DFT results

* fcc Cu Σ9 (221)[1-10] symmetrical tilt grain boundary containing Al, substitutional at Cu site, 5.21 solute atoms/nm²: r²SCAN (remark: the solute's site lies off the boundary plane) d_min(Al-Cu) 2.52 Å, shortest Al–Al interatomic distance 2.53 Å, extra boundary-normal displacement of the grains compared with the clean boundary (positive = expansion) 0.10 Å